First-principles data

compound; theory; remark; thermochemical threshold Eth(0 K) [eV]
gas-phase dissociative ionization e⁻ + GeMe3(SiMe3) → GeMe3 + SiMe3⁺ + 2 e⁻; B2GP-PLYP-D3(BJ)//ωB97X-D3(BJ); not checked against measurements; 9.44
gas-phase DEA pathway from Ta(OH)₄ to the fragment anion OH⁻ and its neutral counterpart Ta(OH)₃; r²SCAN-D4//ωB97X-D3(BJ); not checked against measurements; 3.03
the gas-phase dissociative electron attachment e⁻ + InH2(NMe3) → InH(NMe3)⁻ (as loosely held pieces) + H; B2GP-PLYP-D3(BJ)//ωB97X-D3(BJ); not checked against measurements; 1.75
gas-phase electron-impact dissociative ionization HfO(OH)₂ + e⁻ → OH⁺ + HfO(OH) + 2e⁻; CCSD(T)//ωB97X-D3(BJ); not checked against measurements; 18.10
electron-impact dissociative attachment of AsBr₃ gas forming AsBr₂ and Br⁻; r²SCAN-D4//ωB97X-D3(BJ); not checked against measurements; -0.74
polar dissociation of an isolated CF₂I molecule to CF₂⁺ and I⁻ by electron impact; ωB97M-V//ωB97X-D3(BJ); not checked against measurements; 9.10
gas-phase negative ion formation via e⁻ + SnH₂F → SnH₂⁻ + F; ωB97M-V//ωB97X-D3(BJ); not checked against measurements; 2.73
the gas-phase dissociative electron attachment e⁻ + GeH3(NMe2) → GeH2(NMe2) + H⁻; ωB97M-V//ωB97X-D3(BJ); not checked against measurements; 2.57
the gas-phase dissociative ionization e⁻ + FeI2(CO) → FeI(CO) + I⁺ + 2 e⁻; B2GP-PLYP-D3(BJ)//ωB97X-D3(BJ); "not checked against measurements; includes a large, rough spin-orbit shift"; 12.21
polar dissociation of an isolated Mo(O)H₂ molecule to Mo(O)H⁺ and H⁻ by electron impact; B2GP-PLYP-D3(BJ)//ωB97X-D3(BJ); not checked against measurements; 10.19
the gas-phase dissociative electron attachment e⁻ + GaMe(OSiMe3) → Ga(OSiMe3) + CH3⁻; ωB97M-V//ωB97X-D3(BJ); not checked against measurements; 0.69
gas-phase electron-impact dissociative ionization e + CoO(OH)₂ → CoO(OH)⁺ + OH + 2e; PBE0-D3(BJ)//ωB97X-D3(BJ); "not checked against measurements; a ground state's spin is unsure"; 12.48
gas-phase dissociative ionization e⁻ + SiH3(iPr) → SiH3⁺ + iPr + 2 e⁻; CCSD(T)//ωB97X-D3(BJ); not checked against measurements; 11.53
gas-phase electron-impact dissociative ionization e + GeF(OH)₂ → GeF(OH)⁺ + OH + 2e; CCSD(T)//ωB97X-D3(BJ); not checked against measurements; 12.63
gas-phase dissociative ionization e⁻ + BMe2(SMe) → BMe(SMe)⁺ + CH3 + 2 e⁻; CCSD(T)//ωB97X-D3(BJ); not checked against measurements; 10.69
the gas-phase dissociative ionization e⁻ + H2CS → CH2 + S⁺ + 2 e⁻; B2GP-PLYP-D3(BJ)//ωB97X-D3(BJ); not checked against measurements; 15.73